| crystal | space group | system | functional | remark | result |
|---|---|---|---|---|---|
| amorphous multicomponent oxide with In, Ga and Zn cations in a mole ratio of 2:1:1 | - | In atom (bonded to 6 O at 2.05 to 2.51 Å), quenched structure 2, no defects | HSE06 on r2SCAN geometries | such values missed their lab check, which had only other elements; a learned potential made the glass | C_Q(¹¹⁵In) 439 MHz |
| isolated neutral Mn–Rh atom pair | - | for the lowest state found, signed by the polarity of the rhodium end | scalar-relativistic r2SCAN | - | μ(R = 1.2 Å) -0.40 D; μ(R = 1.3 Å) -0.39 D; μ(R = 1.4 Å) -0.42 D; μ(R = 1.5 Å) 0.38 D; μ(R = 1.6 Å) 0.20 D; μ(R = 1.8 Å) -0.11 D |
| amorphous Ga-Zn oxide (Ga:Zn = 5:1) | - | O atom (neighbours Ga at 1.84 Å (which has 4 O), Ga at 1.89 Å (5 O), Ga at 2.03 Å (5 O); H at 1.88 Å; 1.88 Å from the defect) at interstitial H (charge 0; as H on metal; nearest metals Ga at 2.0 Å, Ga at 2.4 Å, Ga at 2.9 Å, Ga at 3.0 Å and Ga at 3.0 Å) | HSE06 on r2SCAN geometries | a learned potential made the glass; this form is never the stable one in HSE06 | s contribution to the local spin moment in the PAW sphere 0.009 electrons; spin-up minus spin-down p occupancy of the atom's PAW sphere 0.107 electrons |
| low-density a-InGaZnO4 (ρ = 5.24 g/cm³) | - | In atom (neighbours O at 2.10, 2.12, 2.14, 2.20 and 2.23 Å; nearest metal Zn at 3.01 Å; 3.61 Å from the defect) at an O vacancy holding one H (charge 0; as H on metal; the missing O was bonded to 1 In, 1 Ga and 1 Zn; nearest metals Ga at 1.7 Å, Zn at 1.9 Å, Zn at 2.9 Å, In at 3.1 Å and In at 3.6 Å) | HSE06 on r2SCAN geometries | not checked against measurements; a learned potential made the glass; it may ionize in a larger cell; this method's Ga and In couplings were 30 to 70% too small in two measured radicals; the isotropic part lacks core polarization | ¹¹⁵In hyperfine tensor average (Axx + Ayy + Azz)/3 202 MHz; smallest-magnitude principal value of the ¹¹⁵In hyperfine tensor 201 MHz; middle eigenvalue of the In-115 hyperfine matrix (ordered by magnitude) 201 MHz; largest-magnitude principal value of the ¹¹⁵In hyperfine tensor 205 MHz |
| SiO2(101) surface (α-cristobalite) bearing 4.9 OH/nm² as single silanols | - | reaction O-MoCl4* + iPrOH → O-MoCl3(OiPr)* + HCl (co-reactant's ligand exchange; following O-H* + MoCl5 → O-MoCl4* + HCl; the grafted Mo is bonded to one O of the surface), lateral cell area of 1.63 nm² | r2SCAN+rVV10 | this method missed its lab check on barriers | energy barrier measured from the adsorbed state 0.82 eV; transition state energy with respect to the isolated reactants -0.44 eV; reverse reaction barrier relative to the adsorbed product state 0.01 eV; overall activation energy, largest rise from any state to a later one, with desorption included 1.30 eV |
| the reaction Ti(CH3NCH2)(N(CH3)2)2(Cp)* → Ti(N(CH3)2)2(Cp)* + CH3NCH2* on Al-terminated Al3Ti(110) | - | - | rev-vdW-DF2 | this method missed its lab check | Ea from the adsorbed reactant 0.55 eV |
| isolated neutral Xe–Ta atom pair | - | state: lowest found, energy reference: free atoms | scalar-relativistic Hartree-Fock | not checked against measurements | interaction energy ΔE_int at 0.9 Å 496.4 eV; interaction energy ΔE_int at 1 Å 323.8 eV; interaction energy ΔE_int at 1.1 Å 216.3 eV |
| clean W(110) | - | trichloro(cyclopentadienyl)hafnium adsorbed on a full inhibitor layer of aniline (bound by aniline → C6H6N* + ½ H2; 2.0 per nm²), slab cell with a surface area of 1.48 nm² | transition-state theory on optB88-vdW//r2SCAN+rVV10 | not checked against measurements; the adsorbed precursor has a lower state, perhaps behind a barrier; with estimated vibrations | Arrhenius activation energy for molecular desorption (250 °C) 0.75 eV; 150 °C rate constant for desorption as the intact molecule, as log10(k/s⁻¹) 9.7; 250 °C rate constant for desorption as the intact molecule, as log10(k/s⁻¹) 11.5; 350 °C rate constant for desorption as the intact molecule, as log10(k/s⁻¹) 12.6 |
| molybdenum monocarbide (MoC) | P-6m2 | Al diffusing by the vacancy mechanism, substituting for Mo, as a complex with a vacant Mo site | RPBE on r2SCAN geometries | not checked against measurements | solute–vacancy binding energy (positive = attractive) 0.42 eV |
| aqueous [VCl(OH)3(H2O)]⁻ | - | trigonal bipyramidal, triplet | B3LYP-D4/C-PCM with 12 explicit outer waters | - | average V–Cl bond length 2.493 Å; average V–OH bond length 1.892 Å; average V–O distance to the coordinated water molecules 2.124 Å; number of solute–H···OH₂ hydrogen bonds to the outer waters 4; number of HOH···solute hydrogen bonds from the outer waters 8 |
| MeOH adsorbed on fluorinated α-Al2O3(0001), with 15.3 bridging F per nm² | - | molecularly adsorbed at 0.73 per nm² | r2SCAN+rVV10 | - | net charge of the adsorbed species by Bader partitioning 0.02 e; adsorption-induced vacuum level shift -0.28 eV |
| gaseous CuCp(C2Me2) | - | name: (2-butyne)(cyclopentadienyl)copper | ωB97X-D3(BJ) | - | zero-point energy EZP 4.622 eV |
| gaseous ScF | - | name: scandium monofluoride | ωB97M-V//ωB97X-D3(BJ) | spin-contaminated | E(anion, optimized) − E(anion, neutral geometry) -0.08 eV |
| substitutional F on the O site in amorphous In-Ga-O (In:Ga = 1:5) | - | O site, originally CN = 3 with r(O–Ga) = 1.85, 1.86 Å and r(O–In) = 2.18 Å, EC − EF = 0, w.r.t. ½F2 and ½O2 | HSE06 (relaxed in HSE06) | a learned potential made the glass; not checked against measurements; one site in one model | charged-state formation energy (q = +1) -0.25 eV; charged-state formation energy (q = -1) 0.43 eV |
| near-interface oxygen vacancy at SiO2/4H-SiC(11-20) | - | z = 4.9 Å into a-SiO2 (z = 0 at interface 1), bonding neighbors: 2 Si | TASK | one site in one model; not converged with the cell's size; the same calculation in HSE06 missed its lab check | thermodynamic charge-state transition energy (+2/0) measured from the valence band top of 4H-SiC 1.11 eV |
| CH3CHCH(a) → CH3CCH(a) + H(a) on the Si-terminated (111) face of CoSi2 | - | - | RPBE//rev-vdW-DF2 | not checked against measurements | reaction energy with each species adsorbed separately -0.02 eV |
| gas-phase dissociative ionization e⁻ + Mo(cod)(CO)3 → Mo(CO)3⁺ + cod + 2 e⁻ | - | cod: 1,5-cyclooctadiene | ωB97M-V//ωB97X-D3(BJ) | not checked against measurements; far from the other functionals | reaction threshold energy from thermochemistry at 0 K 10.02 eV |
| iridium (Ir) | Fm-3m | Ir-site Co impurity at the edge dislocation (b = 1/2⟨110⟩), dislocation with b = 1/2⟨110⟩ lying along ⟨112⟩ in the (111) slip plane, defect–image distance 9.4 Å along the line | PBEsol | - | nearest-neighbor distance of Co at the dislocation core 2.5 Å; Löwdin charge on Co at the dislocation core 0.34 e; Hirshfeld moment on the Co atom at the dislocation core 0.80 Bohr magnetons; distance of the lowest-energy site from the dislocation core centre 2.6 Å; excess Voronoi cell volume at its preferred segregation site in the solute-free core -1.9 % |
| Si(100)-(2×1), with one Cl on each dimer atom | - | one impact of a neutral 25 eV Ar atom, incident along the normal, on a line that passes 1.91 Å from Si 1.2 Å below the top and 0.14 Å from Si 2.5 Å below the top, slab at 0 K, at the moment of the greatest force on the projectile | r2SCAN | not checked against measurements; one trajectory, not a mean | PE vs. resting slab + distant projectile 13.94 eV |
| gaseous CH3Br | - | name: bromomethane | r2SCAN-D4//ωB97X-D3(BJ) | not checked against measurements | adiabatic electron affinity EA_ad (anion fragments into a weakly bound complex) 0.64 eV; VDE of the anion (dissociated into weakly bound fragments) 3.47 eV |
| gaseous HfF4(OH2) | - | name: aquatetrafluorohafnium | binary-encounter-Bethe (BEB) theory on Hartree-Fock orbitals with an ωB97M-V threshold | not checked against measurements; its ionization threshold is unsure; Hartree-Fock's electronic state may differ from DFT's | Maxwellian electron-impact ionization rate coefficient at Te = 2 eV 1.5e-17 m³/s; Maxwellian electron-impact ionization rate coefficient at Te = 3 eV 2.9e-16 m³/s; Maxwellian electron-impact ionization rate coefficient at Te = 5 eV 3.8e-15 m³/s; Maxwellian electron-impact ionization rate coefficient at Te = 10 eV 3.4e-14 m³/s |
| amorphous multicomponent oxide with In, Ga and Zn cations in a mole ratio of 5:1:6 | - | O atom (neighbours Zn at 1.95 Å (which has 4 O), In at 2.14 Å (5 O), In at 2.14 Å (4 O); 2.79 Å from the defect) at an O vacancy holding one H (charge 0; as H on metal; the missing O was bonded to 3 In and 1 Zn; nearest metals Zn at 1.9 Å, In at 2.5 Å, Zn at 2.6 Å, In at 2.6 Å and In at 2.8 Å) | r2SCAN | not checked against measurements; a learned potential made the glass; the structure isn't a minimum in HSE06; it may ionize in a larger cell; this form is never the stable one in HSE06 | ¹⁷O a_iso -48.7 MHz; ¹⁷O hyperfine coupling Axx (smallest-magnitude principal value) -36.1 MHz; oxygen-17 principal hyperfine parameter A of intermediate magnitude -36.5 MHz; ¹⁷O hyperfine tensor eigenvalue of greatest magnitude -73.4 MHz |
| bare Ru(0001) | - | reaction MoO2Cl2 → MoO2Cl2* (between the inhibitors) at a full inhibitor layer of trimethoxy(propyl)silane (bound by Si(nPr)(OMe)3 → SiC6H15O3* + ½ H2; 1.9 per nm²), 1.57 nm² cell | optB88-vdW//r2SCAN+rVV10 | not checked against measurements; the inhibitors move aside, over an unknown barrier; the top may be a constrained point on the way into the layer | TS energy relative to separated reactants -0.41 eV |
| the gas-phase dissociative ionization e⁻ + Rh(CO)(NH3) → Rh(CO) + NH3⁺ + 2 e⁻ | - | - | PBE0-D3(BJ)//ωB97X-D3(BJ) | not checked against measurements | reaction threshold energy from thermochemistry at 0 K 11.36 eV |